formula & symmetry & theory & EFG asymmetry (Rh) \\
\hline
ScMn3Rh4 & Im-3m & r2SCAN meta-GGA & 0.00 \\